Simulation summary

- alpha-cristobalite SiO2 (101) surface, single silanol coverage 4.9 /nm², reaction O-AlMeCl* + OH → O-AlCl(OH)* + Me (ligand's substitution by a radical; following O-H* + AlMe2Cl → O-AlMeCl* + CH4; the grafted Al is bonded to one O and one OH of the surface), 1.63 nm² cell: ωB97M-V//r²SCAN+rVV10 with a CCSD(T) cluster correction (remark: not checked against measurements; a barrierless path may exist; the saddle may be that of another motion; the surface has already gained unpaired spins) E_a (relative to the adsorbed state) 0.25 eV
- CaF2 (Fm-3m, no. 225), carbon at the fluorine position: DD-RSH-CAM (remark: the host's gap may be too wide) (+3/+2) charge transition level above the VBM 6.52 eV, (+3/+2) charge transition level below the CBM 6.83 eV, (+2/+1) charge transition level above the VBM 6.91 eV, (+2/+1) charge transition level below the CBM 6.44 eV, (-1/-2) charge transition level above the VBM 11.40 eV, (-1/-2) charge transition level below the CBM 1.94 eV
- WSi2 (I4/mmm, no. 139), unsupported (110) film with a thickness of 1.14 nm, made, 5 atomic layers, with 5.6 O atoms/nm² adsorbed in an ordered layer on the top face: DFT (r2SCAN) (remark: not checked against measurements) adsorption energy per O atom relative to ½ O2 (negative = bound, no ZPE) -3.19 eV
- clean (111) surface of iridium, band of the Si-H stretch of SiH2 bonded to three Ir (the higher in wavenumber of 2 such; one mode per cell) at the reacting site before the step SiH3* → SiH2* + H* (earlier: SiH4 dissociates at its bond to H), 1.0 nm² cell: r²SCAN+rVV10 (remark: one H had left the Si atom beforehand, which the equation doesn't show) average length of the stretching bonds 1.488 Å, k_∥ (Cartesian, interatomic, along the bond) 16.1 eV/Å²
- SiC (P63mc, no. 186), Si-site Mg at the Si-core 90° partial (Shockley type, basal plane), 4H polytype, Burgers vector 1/3⟨1-100⟩, line along ⟨11-20⟩, glide plane (0001), core structure: glide set, with the double-period reconstruction, one defect per 12.3 Å of line: HSE06 on r²SCAN geometries (remark: the same calculation in r2SCAN missed its lab check in Si) binding energy to the dislocation (positive = attractive) at a Fermi level 0.6 eV above the VBM 3.66 eV, binding energy to the dislocation (positive = attractive) at a Fermi level 2.91 eV above the VBM 1.26 eV
- structurally distorted (100)-oriented cubic TaN with a bare surface, surface N atom (bonded to 4 Ta, and to Si of the adsorbate; 0.4 Å above the adsorbate-free surface's top heavy atom) beside reacted SiMe3(OMe) (split into C3H9Si (on N) and CH3O (on Ta)), coverage 0.65 per nm²: r²SCAN on r²SCAN+rVV10 geometries (remark: the thin slab distorts; the surface is metastable, as it has a lower form; other products may be lower) ground-state partial charge on N from Bader analysis -1.87 e, Bader charge of N with the core hole (hole charge included) -1.54 e
- amorphous gallium zinc oxide with an atomic Ga:Zn ratio of 1:1, O atom (bonded to 3 Zn; 3.28 Å from the defect) at interstitial H (charge +1; as a hydroxyl; nearest metals Zn at 2.4 Å, Zn at 2.5 Å, Zn at 2.5 Å, Ga at 3.0 Å and Zn at 3.0 Å): LAK on r²SCAN geometries (remark: such values missed their lab check; a learned potential made the glass) ¹⁷O quadrupolar coupling constant C_Q 5.10 MHz
- interstitial hydrogen just below the Si/Ti-terminated (0001) surface of Ti5Si3, the most weakly bound atom of an adsorbed layer of 10.4 H atoms/nm² (5 per cell), with the others left on the surface, most stable site up to 2.15 Å deep: r²SCAN+rVV10 on rescaled rev-vdW-DF2 geometries (remark: the same calculation in rev-vdW-DF2 missed its lab check on pure metals; the slab may have a lower magnetic state) relative energy vs. surface H -0.46 eV
- β-Si3N4(0001) with 6.0 F and 6.0 NH per nm², C atom (bonded to 3 H and Al; one of 3 alike) of intact adsorbed AlMe3, coverage 0.67 per nm²: HSE06 ΔSCF on r²SCAN+rVV10 geometries (remark: its lab check passed, but had no case like this; at best metastable, as a reacted form is lower) C 1s core ionization energy (relative to the vacuum level of the surface with no adsorbate, calibrated using one experimental peak) 288.17 eV
- amorphous indium gallium oxide with an atomic In:Ga ratio of 1:1, Ga atom (bonded to 4 O at 1.83 to 1.92 Å) (the lower in coupling of 2 such), defect-free, quenched sample 7: HSE06 on r²SCAN geometries (remark: such values missed their lab check; a learned potential made the glass) ⁷¹Ga C_Q 16.7 MHz
- (111)-oriented polar orthorhombic Hf0.5Zr0.5O2 (space group Pca2_1) between short-circuited (0001)-oriented ruthenium electrodes, 6 cation planes thick, ordered alloy, hcp Ru strained to fit the film, abrupt single-domain model, polarization counted from cubic fluorite, with Nb in place of the metal of the electrode's first plane at its top interface, polarized away from the top interface: RPBE on r²SCAN+rVV10 geometries (remark: not checked against measurements) internal electric field along the film normal (positive along the polarization) 6.5 MV/cm
- Mg at the Σ19 symmetric tilt GB in fcc Cu with boundary plane (331) and tilt axis [1-10], 0.9 solute atoms per nm²: RPBE (remark: the same calculation in r2SCAN missed its lab check) segregation energy at the most stable site, relative to the most stable site in bulk Cu (negative = bound) -0.30 eV